Computed values

MnNa$_{2}$Se$_{4}$Si (P$\bar{4}$, tetragonal); GW (G0W0@r2SCAN); calculated E$_{g}$: 3.16 eV